DFT results

r²SCAN run on γ-CuI (F-43m), neutral I vacancy, 32-atom cell, I-rich (remark: doubtful) finished: defect formation enthalpy ΔH_f = 3.24 eV
PET-OMat-S (machine-learned potential) run on rhombohedral IGZO (R3m, #160), neutral Ga-site vacancy, 28-atom cell, from the pure elements finished: defect formation enthalpy ΔH_f = 8.18 eV
MACE-MPA-0 (machine-learned potential) run on hexagonal MoVS₂Se₂ (P-6m2, #187), neutral interstitial H, 24-atom cell, from the pure elements (remark: doubtful: it includes the strain energy of another functional's geometry) finished: defect formation enthalpy ΔH_f = 0.38 eV
GGA-PBEsol run on monoclinic CuCrHfSe₄ (P2/m, #10), neutral interstitial Se, 28-atom cell, from the pure elements finished: defect formation enthalpy ΔH_f = 3.03 eV
GGA-PBEsol run on rhombohedral GeSb₂Se₄ (R3m, #160), neutral Ge-site vacancy, 28-atom cell, from the pure elements (remark: doubtful: it includes the strain energy of another functional's geometry) finished: defect formation enthalpy ΔH_f = 1.63 eV
r²SCAN run on Cd3SeTe2 (C2), neutral Se-on-Te antisite, 24-atom cell, from the pure elements (remark: doubtful: it includes the strain energy of another functional's geometry) finished: defect formation enthalpy ΔH_f = -0.48 eV
SevenNet-l3i5 (machine-learned potential) run on orthorhombic silica (C222₁, #20), neutral O-site vacancy (site 3 of 3), 36-atom cell, Si-rich finished: defect formation enthalpy ΔH_f = 1.00 eV
MACE-MPA-0 (machine-learned potential) run on hexagonal HfZr (P-6m2, #187), neutral Zr-site vacancy, 36-atom cell, Hf-rich finished: defect formation enthalpy ΔH_f = 2.47 eV
GGA-PBEsol run on 3R-LaCuO₂, neutral O-site vacancy, 32-atom cell, from the pure elements (remark: doubtful) finished: defect formation enthalpy ΔH_f = 5.31 eV
PET-OMat-S (machine-learned potential) run on In2PSb (R3m), neutral Sb vacancy, 28-atom cell, from the pure elements finished: defect formation enthalpy ΔH_f = 1.28 eV
LDA run on trigonal NbMoS₄ (P-3m1, #164), neutral S on the Mo site, 36-atom cell, from the pure elements (remark: doubtful: it includes the strain energy of another functional's geometry) finished: defect formation enthalpy ΔH_f = 5.89 eV
GGA-PBE run on monoclinic niobium ditelluride (C2/m, #12), neutral Te-site vacancy (site 3 of 3), 27-atom cell, Nb-rich (remark: doubtful: it includes the strain energy of another functional's geometry) finished: defect formation enthalpy ΔH_f = 1.89 eV
PET-MAD-S 1.6 (machine-learned potential) run on tetragonal tungsten phosphide (I4₁md, #109), neutral W-site vacancy, 36-atom cell, W-rich finished: defect formation enthalpy ΔH_f = 0.16 eV
PET-OMat-S (machine-learned potential) run on rhombohedral ScZnAlO₄ (R3m, #160), neutral interstitial Zn, 28-atom cell, from the pure elements finished: defect formation enthalpy ΔH_f = 4.84 eV
GGA-PBE run on Ta2O5 (Pbam), neutral O vacancy (site 3 of 3), 28-atom cell, O-rich finished: defect formation enthalpy ΔH_f = 6.15 eV
LDA run on CuInSe2 (P-4m2), neutral Cu interstitial, 32-atom cell, from the pure elements (remark: doubtful: it includes the strain energy of another functional's geometry) finished: defect formation enthalpy ΔH_f = 1.53 eV
PET-OMat-S (machine-learned potential) run on tetragonal chromium nitride (I4/mmm, #139), neutral N-site vacancy, 32-atom cell, Cr-rich finished: defect formation enthalpy ΔH_f = 0.02 eV
SevenNet-0 (machine-learned potential) run on tetragonal yttrium nickel borocarbide (I4/mmm, #139), neutral B-site vacancy, 30-atom cell, from the pure elements finished: defect formation enthalpy ΔH_f = 2.33 eV
GGA-PBEsol run on orthorhombic LiMnRhO₄ (Imma, #74), neutral Mn-site vacancy, 28-atom cell, from the pure elements finished: defect formation enthalpy ΔH_f = 5.66 eV
BLYP run on KTaO3 (Pm-3m), neutral Ta vacancy, 35-atom cell, from the pure elements (remark: doubtful: it includes the strain energy of another functional's geometry) finished: defect formation enthalpy ΔH_f = 18.72 eV
GGA-PBEsol run on hexagonal Ti₂InC (P6₃/mmc, #194), neutral Ti on the In site, 32-atom cell, from the pure elements finished: defect formation enthalpy ΔH_f = 1.38 eV
PET-OMAD-S+D3(BJ) (machine-learned potential) run on monoclinic AgCu₇O₄ (P2/m, #10), neutral interstitial Cu, 24-atom cell, from the pure elements finished: defect formation enthalpy ΔH_f = 1.09 eV
MACE-MPA-0 (machine-learned potential) run on rhombohedral Sn₃GeTe₄ (R3m, #160), neutral interstitial O, 32-atom cell, from the pure elements finished: defect formation enthalpy ΔH_f = -1.34 eV
r²SCAN run on fluorite-type Al₂Cu (Fm-3m, #225), neutral Al on the Cu site, 24-atom cell, Al-rich finished: defect formation enthalpy ΔH_f = 0.67 eV
GGA-PBEsol run on MoIr (R-3m), neutral Ir vacancy, 32-atom cell, Ir-rich finished: defect formation enthalpy ΔH_f = 3.49 eV
rVV10 run on 3R graphite (carbon), neutral interstitial C, 32-atom cell, from the pure elements (remark: doubtful: it includes the strain energy of another functional's geometry) finished: defect formation enthalpy ΔH_f = 7.33 eV
r²SCAN run on cubic PtPdSi (F-43m, #216), neutral Pd on the Pt site, 24-atom cell, from the pure elements finished: defect formation enthalpy ΔH_f = 0.25 eV
PET-MAD-S 1.6 (machine-learned potential) run on rhombohedral Si₂CGe (R3m, #160), neutral Si-site vacancy (4-fold site), 28-atom cell, from the pure elements finished: defect formation enthalpy ΔH_f = -0.81 eV
LDA run on monoclinic Au₇Cu (C2/m, #12), neutral interstitial O, 24-atom cell, Au-rich (remark: doubtful: it includes the strain energy of another functional's geometry) finished: defect formation enthalpy ΔH_f = -0.70 eV
GGA-PBE run on hexagonal α-aluminum sulfide, neutral Al-site vacancy (5-fold site), 30-atom cell, Al-rich finished: defect formation enthalpy ΔH_f = 5.30 eV
GGA-PBEsol run on hexagonal Na₆GeSe (P-6m2, #187), neutral Na-site vacancy (11-fold site), 24-atom cell, from the pure elements finished: defect formation enthalpy ΔH_f = 0.03 eV
GGA-PBEsol run on orthorhombic Sc₂GaN₃ (Immm, #71), neutral Ga on the Sc site, 30-atom cell, from the pure elements (remark: doubtful: it includes the strain energy of another functional's geometry) finished: defect formation enthalpy ΔH_f = 4.07 eV